First-principles data

Er3CuSnS7 (erbium copper tin sulfide) in P6_3, #173
functional: r2SCAN
heat of formation: -1.65 eV per atom

Ti3TaTe8 in R-3m
functional: r2SCAN+rVV10
heat of formation: -0.71 eV per atom

LaIO5 in C2/c, #15
functional: r2SCAN
heat of formation: -1.56 eV per atom

La6Au2S in P21/c
functional: r2SCAN
heat of formation: -0.91 eV per atom

Zr6IrN (zirconium iridium nitride) in P-1, #2
functional: r2SCAN
heat of formation: -0.73 eV per atom

Ca-In-Sn compound CaIn6Sn in P4/mmm, #123
functional: r2SCAN
heat of formation: -0.16 eV per atom

Nb-V-Co compound NbVCo2 in P4/mmm, #123
functional: r2SCAN
heat of formation: -0.12 eV per atom

La-Co-Ir compound LaCoIr in C2/m, #12
functional: r2SCAN
heat of formation: -0.42 eV per atom

BaTiIrO6 (barium titanium iridium oxide) in P312, #149
functional: r2SCAN
heat of formation: -2.19 eV per atom

Pb3SbCl3 in P2_1/m, #11
functional: r2SCAN+rVV10
heat of formation: -0.90 eV per atom

CBrF3 in P2_1/c, #14
functional: r2SCAN+rVV10
heat of formation: -1.44 eV per atom

Sc2MnIr3Si4 (scandium manganese iridium silicide) in P-4m2, #115
functional: r2SCAN
heat of formation: -0.91 eV per atom

Ca-Au-Cd compound Ca5Au2Cd in I4/mcm, #140
functional: r2SCAN
heat of formation: -0.60 eV per atom

Ti-Cr-Rh compound Ti2CrRh5 in Pbam, #55
functional: r2SCAN
heat of formation: -0.62 eV per atom

V-Cr-Ru-Ga compound VCrRuGa in F-43m, #216
functional: r2SCAN
heat of formation: -0.34 eV per atom

K3Li2VF8 (potassium lithium vanadium fluoride) in P-3m1, #164
functional: r2SCAN+U
heat of formation: -3.11 eV per atom

ordered Cu3Ga0.75Al0.25 in P4/mmm, #123
functional: r2SCAN
heat of formation: -0.12 eV per atom

NaAgSn2I6 (sodium silver tin iodide) in R3, #146
functional: r2SCAN+rVV10
heat of formation: -0.63 eV per atom

Tl3Mg2Cl7 in Cmmm
functional: r2SCAN+rVV10
heat of formation: -1.72 eV per atom

Cs2CrPu3O12 (cesium chromium plutonium oxide) in R-3m, #166
functional: r2SCAN
heat of formation: -2.50 eV per atom

Ta-Cr-Mn compound Ta5CrMn4 in P4/mmm, #123
functional: r2SCAN
heat of formation: -0.09 eV per atom

SrCu2(TeO3)2Cl2 in P2_1, #4
functional: r2SCAN
heat of formation: -1.41 eV per atom

Sr2Rh3PtSb4 (strontium rhodium platinum antimonide) in P-4m2, #115
functional: r2SCAN
heat of formation: -0.79 eV per atom

Sr-Zr-Pt-Ga compound SrZrPt2Ga2 in P-3m1, #164
functional: r2SCAN
heat of formation: -0.99 eV per atom